Compound, Space group, System, Method, Remark, Formation energy [eV per atom]
Ag2NiSn, Pmmn, -, GGA-PBE, -, 0.09
SrNbO2Te, P4/mmm, -, rSCAN, doubtful: it includes the strain energy of another functional's geometry, -1.89
HfSnS2Se2, -, sheet, r²SCAN, -, -0.99
SrCaTi2O6, Fm-3m, -, GGA-PBEsol, -, -3.20
TiVSi2, Pmmm, -, r²SCAN, -, -0.42
Sn2SbAsTe5, P3m1, -, optB88-vdW, -, -0.18
Li2Ca4AgCd, R-3m, -, PBE+D3, -, -0.24
rock-salt YTe, Fm-3m, -, GGA-PBE, -, -1.31
CsKMgSe2, P-4m2, -, PET-OMAD-S (machine-learned potential), -, -0.86
EuPt2B2, C2/c, -, PBE+U, -, -0.60
TaSbO5, Pm, -, r²SCAN, doubtful: it includes the strain energy of another functional's geometry, -2.26
Mg7S4Se3, R3m, -, GGA-PBEsol, -, -1.32